{"formula": "rutile ZnF₂", "case": "Al atom occupying a Zn lattice site, substitution level 1/8", "xc": "PBE+D4", "remark": "doubtful: it includes the strain energy of another functional's geometry", "energy of substitution [eV]": -2.6}